Computed values

Y8Si5C (I-4), -1.2% biaxial strain in the (001) plane / DFT (r2SCAN) / strain component in the direction normal to (001): 0.477 %
CoGa$_2$Se$_4$ (I-42m), -0.75% biaxial strain in the (001) plane / hybrid DFT (HSE06) / strain component in the direction normal to (001): 0.658 %